First-principles data

- AgOsYLu (#216): r²SCAN formation energy -0.3 eV/atom
- Th2Ge (I4/mcm): r²SCAN formation energy -0.6 eV/atom
- WTiZrSi6 (#3): PBEsol formation energy -0.6 eV/atom
- MnMgSSe (#160): PBEsol (remark: not the ground state) formation energy -0.8 eV/atom
- Zr2HfSiO8 (#166): MACE-MPA-0 (machine-learned potential) formation energy -3.1 eV/atom
- NbMoN2 (Cm): PBEsol formation energy -0.9 eV/atom
- RhLaSi3 (#107): RPBE formation energy -0.8 eV/atom
- tungsten trioxide (WO3) (#14): LDA formation energy -2.5 eV/atom [experimental value: WO3 (distorted ReO3 type): formation enthalpy -200 kcal/mol (298 K)]
- ordered InSe0.75S0.25 (#156), P3m1 configuration, 0% heteroatomic pairs: optB88-vdW (remark: doubtful: it includes the strain energy of another functional's geometry) formation energy -0.5 eV/atom
- CsNaH2 (R-3m): LDA (remark: doubtful: it includes the strain energy of another functional's geometry) formation energy -0.2 eV/atom
- Cu2MgGeTe4 (#82): PET-MAD-S 1.6 (machine-learned potential) formation energy -0.3 eV/atom
- Sc3C2Cl (#164): r²SCAN formation energy -1.2 eV/atom
- Hf2CaBaO6 (#99), P4mm configuration, 33% heteroatomic pairs: LDA formation energy -3.6 eV/atom
- PbSnSSe (P4/mmm): r²SCAN formation energy -0.5 eV/atom
- half-Heusler SnAuMg (#216): PBE+D3(BJ) formation energy -0.4 eV/atom
- W2Nb2As3P5 (#8): PBEsol formation energy -0.5 eV/atom